compound & space group & case & functional & remark & ΔE_f [eV per atom] \\
\hline
KLiNb2O6 & R3m & - & LAK & doubtful: it includes the strain energy of another functional's geometry & -2.37 \\
SnPb₂C₃ & Imm2 & - & PET-MAD-S 1.6 (machine-learned potential) & - & 1.20 \\
CuIn₃ & P4/mmm & - & MACE-MPA-0 (machine-learned potential) & - & 0.06 \\
Zr₃Ti₃WN₇ & Cm & - & MACE-MPA-0 (machine-learned potential) & - & -1.48 \\
TiSi₃O₈ & I-42d & I-4 atomic arrangement & RPBE & doubtful: it includes the strain energy of another functional's geometry & -2.56 \\
Si6C5Ge & Cm & - & revTPSS & doubtful: it includes the strain energy of another functional's geometry & -0.06 \\
ordered Mg₀.₅Zn₀.₅O & Cm & - & DFT (PBE) & - & -2.05 \\
Ru₂CoNiGe₄ & R-3m & - & DFT (PBEsol) & - & -0.10 \\